Crystal	Symmetry	System	Functional	Remark	Result	expt.
In2PAs	P-4m2	-	PBE+D4	-	GH 27.96 GPa; E_Hill 72.53 GPa; elastic modulus C11 103.6 GPa; elastic modulus C12 28.00 GPa; elastic modulus C13 47.45 GPa; elastic modulus C33 83.04 GPa	-
BST50	Cm	(001) plane strained biaxially by +1.5%	PBE	-	calculated band gap 2.25 eV	Ba0.5Sr0.5TiO3 (alloy, Pm-3m): optical gap = 3.2 eV (film, spin-coated at 8000 rpm on Si, annealed at 850 C, Tauc plot from reflectance)
cesium aluminate	Fd-3m	-	LDA	-	calculated band gap 4.10 eV	-
TiSSe	-	ultrathin sheet, -1.2% in-plane uniaxial strain perpendicular to the shortest lattice vector	LDA+SOC	-	mean density of states in a window of roughly ±0.2 eV centred on EF 0.232 states/eV per atom	-
GaInAsSb	Pmm2	(100) plane strained biaxially by +1.2%	PBEsol	-	E_strained − E_unstrained 2.765 meV per atom; ⟨σ∥⟩ (tension positive) 1.289 GPa	-
In2PBr	Pmn21	-1.5% uniaxial deformation along [100]	PBE+D3(BJ)	-	cell length a 3.799 Å; unit-cell parameter b 11.21 Å; lattice parameter c 5.517 Å; D_calc 4.813 g/cc; avg. NN distance rNN 2.662 Å; shortest Br nearest-neighbour distance 2.751 Å	-
rock-salt sodium fluoride	-	(111) plane strained biaxially by -0.75%	PET-OMat-S (machine-learned potential)	-	E_strained − E_unstrained 0.429 meV per atom; ⟨σ∥⟩ (tension positive) -0.700 GPa	-
ordered Hf0.5Zr0.5Se2	P-3m1	(0001) plane strained biaxially by +2%	PBE+D3(BJ)	-	frequency of the lowest Γ-point optical mode (negative values denote imaginary frequencies) 25.75 cm-1	-
Sr2NiTaO6	Fm-3m	-	r2SCAN	-	net magnetization 0.10 μB/atom	-
GeSe	-	sheet, +1.5% biaxial strain in its plane	PW91	-	hole conductivity effective mass (directional harmonic mean) 0.291 m_e	-
Mg5CdO6	Cm	-	PBEsol	-	D_calc 3.639 g/cc; avg. NN distance rNN 1.988 Å; cell length a 11.93 Å; unit-cell parameter b 3.324 Å; lattice parameter c 7.802 Å; β angle of the conventional unit cell 103.2 degrees	-
In2SbBi	P4mm	(110) plane strained biaxially by -1.2%	PBE+D3(BJ)	-	cell length a 4.880 Å; lattice parameter c 4.723 Å; D_calc 8.275 g/cc; avg. NN distance rNN 3.074 Å; shortest In nearest-neighbour distance 3.060 Å; longest In bond length in the first coordination shell 3.772 Å	-
L10 NiCo	-	pressurized to 15 GPa	vdW-DF-cx	-	frequency of the lowest Γ-point optical mode (negative values denote imaginary frequencies) 248.3 cm-1	-
BFN	P4/mmm	-	PBEsol	-	net magnetization 0.39 μB/atom	-
SnZrSr2O6	P4/m	(110) plane strained biaxially by +0.5%	PBEsol	-	atomic volume 13.6 Å^3/atom	-
rutile magnesium fluoride	P42/mnm	-4.5% uniaxial deformation along [100]	PBEsol	-	frequency of the lowest Γ-point optical mode (negative values denote imaginary frequencies) 89.21 cm-1; mean electronic dielectric constant ε∞ 2.006	unstrained MgF2 (rutile, P42/mnm): electronic permittivity = 1.9
GaAlCu2O4	P-31m	-	PBEsol	doubtful	hole conductivity effective mass (directional harmonic mean) 4.037 m_e	-
Zn3MgS3Se	R3m	-	PET-OMat-S (machine-learned potential)	-	formation enthalpy -0.93 eV atom⁻¹	-
Sn2PdAu	P-31m	-	MACE-MPA-0 (machine-learned potential)	-	incompressibility 82 GPa	-
ZrHfCo4Si4	Cmmm	+5.4% shear deformation between [010] and [100]	PBE	-	mean density of states in a window of roughly ±0.2 eV centred on EF 0.509 states/eV per atom; E_strained − E_unstrained 14.14 meV per atom; shear stress 6.201 GPa	-
MgBaNa2PNO8	P3	uniaxial [11-20] strain of +3.6%, laterally clamped	PET-OMAD-S (machine-learned potential)	-	E_strained − E_unstrained 6.642 meV per atom; uniaxial stress (tension positive) 4.789 GPa	-
cobalt aluminide	C2/m	magnetic ordering: ferromagnetic	LDA (VWN)	-	net magnetization 0.00 μB/atom	-
Mg5HgO6	C2/m	-	SevenNet-0 (machine-learned potential)	without LO-TO splitting	highest-frequency Γ mode without LO–TO splitting 583 cm-1	-
ZrFe2BaO6	R3	-	SevenNet-0 (machine-learned potential)	-	GH 51.93 GPa; E_Hill 136.2 GPa; elastic modulus C11 225.4 GPa; elastic modulus C12 98.38 GPa; elastic modulus C13 67.07 GPa; elastic modulus C33 180.2 GPa	-
vanadyl molybdate	Amm2	at the lattice parameters of NbMoO5	PBEsol	-	net magnetization 0.10 μB/atom	-
Zn2Ca2S3Se	P3m1	-	GW (G0W0@PBE)	-	calculated band gap 2.64 eV	-
La2WO6	Ccce	-	PET-OMAD-S (machine-learned potential)	-	frequency of the lowest Γ-point optical mode (negative values denote imaginary frequencies) 33.67 cm-1	-
ordered In0.5Ga0.5Se	P-6m2	(0001) plane strained biaxially by +0.8%	GLLB-SC	-	me* 0.12 m_e	-
ordered Hf0.5Zr0.5C	P4/mmm	at the lattice parameters of HfTiC2	r2SCAN+rVV10	-	mean density of states in a window of roughly ±0.2 eV centred on EF 0.119 states/eV per atom	-
Mo2Ti2CN	Imm2	-	PBEsol	-	longest N bond length in the first coordination shell 2.102 Å	-
AlLuLaScO6	R3	-	LDA	-	me* 2.83 m_e	-
Ga2Co3Fe3	R-3m	-	PBE	not the ground state; doubtful	mean density of states in a window of roughly ±0.2 eV centred on EF 1.062 states/eV per atom; spin polarization near EF -21.81 %; maximum local spin moment 2.628 μ_B	-